Computed values

## LuBiAl2O6 (P4/mmm, tetragonal)
GGA-PBEsol results
remark: doubtful
hole mass (harmonic mean over directions): 1.057 m_e

## LaScBr4Cl2 (Pm, monoclinic)
GGA-PBEsol results
remark: doubtful: it relaxed to a cell whose proportions differ from the given one's by over 8%
hole mass (harmonic mean over directions): 1.629 m_e

## InAlN2 (Pna21), +2% uniaxial strain along [010]
LDA results
hole mass (harmonic mean over directions): 0.507 m_e

## Pb2NiWO6 (Fm-3m, cubic), -1% uniaxial strain along [001]
GGA-PBEsol results
remark: doubtful
hole mass (harmonic mean over directions): 0.712 m_e

## defect chalcopyrite HgGa2Se4 (I-4), -2% biaxial strain in the (110) plane
GGA-PBEsol results
hole mass (harmonic mean over directions): 0.201 m_e
energy relative to the unstrained cell: 5.168 meV/atom
mean in-plane stress, positive in tension: -1.548 GPa

## CuAu2TeS3I (Cm, monoclinic)
GGA-PBE results
remark: doubtful
hole mass (harmonic mean over directions): 1.404 m_e

## ordered ZnS0.5Se0.5 (Cm, monoclinic)
GGA-PBEsol results
hole mass (harmonic mean over directions): 0.340 m_e

## YScInN3 (Imm2, orthorhombic)
AM05 results
hole mass (harmonic mean over directions): 0.601 m_e

## α-WO3 (P4/nmm, tetragonal), +2.25% uniaxial strain along [001], other dimensions held
PW91 results
remark: doubtful
hole mass (harmonic mean over directions): 1.622 m_e

## Tl2ZnTiS4 (C2/m, monoclinic), +4.5% shear strain between [100] and [010]
GLLB-SC results
hole mass (harmonic mean over directions): 0.617 m_e

## Ga2TiO5 (C2/c, monoclinic)
GGA-PBE results
remark: doubtful
hole mass (harmonic mean over directions): 1.113 m_e

## ordered Ga1.5Al0.5O3 (Cm, monoclinic), +3% shear strain between [100] and [010]
rSCAN results
hole mass (harmonic mean over directions): 3.443 m_e

## CdSnSiGeO7 (P1, triclinic)
GGA-PBEsol results
remark: doubtful
hole mass (harmonic mean over directions): 2.222 m_e

## HfTiZr2O8 (P-42m), +3% uniaxial strain along [001]
GGA-PBEsol results
remark: doubtful
hole mass (harmonic mean over directions): 2.709 m_e

## CuAlCl4 (P2/m, monoclinic)
PBE+D4 results
remark: doubtful
hole mass (harmonic mean over directions): 4.331 m_e

## LiCu3Al4O8 (C2, monoclinic)
GGA-PBEsol results
remark: doubtful
hole mass (harmonic mean over directions): 6.538 m_e

## α-NaOH, -1.5% uniaxial strain along [100]
WC results
remark: doubtful
hole mass (harmonic mean over directions): 2.188 m_e

## ordered Mg0.25Hg0.5Zn0.25Se (C2, monoclinic)
GGA-PBEsol results
remark: doubtful: the gap is so narrow that the bands may be inverted
hole mass (harmonic mean over directions): 0.093 m_e

## Cs2SrV4O12 (P4/mmm, tetragonal), -1.5% uniaxial strain along [001]
GGA-PBEsol results
hole mass (harmonic mean over directions): 2.512 m_e
energy relative to the unstrained cell: 0.947 meV/atom
uniaxial stress, positive in tension: -0.950 GPa

## YScTa2O8 (P2)
LDA results
hole mass (harmonic mean over directions): 1.964 m_e

## CaMg2Sb2 (P-3m1, trigonal), +1.2% uniaxial strain along [1-100]
GGA-PBE results
hole mass (harmonic mean over directions): 0.207 m_e
energy relative to the unstrained cell: 0.829 meV/atom
uniaxial stress, positive in tension: 0.776 GPa

## Ti3N2O3 (Cm, monoclinic), -0.5% biaxial strain in the (010) plane
r²SCAN results
remark: doubtful
hole mass (harmonic mean over directions): 1.093 m_e

## ordered Al0.625In0.125Ga0.25Sb0.25As0.75 (Pm, monoclinic), -2% uniaxial strain along [010]
GGA-PBEsol results
hole mass (harmonic mean over directions): 0.276 m_e
energy relative to the unstrained cell: 3.081 meV/atom
uniaxial stress, positive in tension: -1.945 GPa

## ordered Ge1.5Si1.5N4 (Imm2, orthorhombic)
PBE+D3 results
hole mass (harmonic mean over directions): 0.778 m_e